formula	symmetry	functional	remark	energy relative to the R3m structure [meV/atom]
aluminum monoselenide	C2/m	DFT (LDA)	doubtful: it includes the strain energy of another functional's geometry	58.51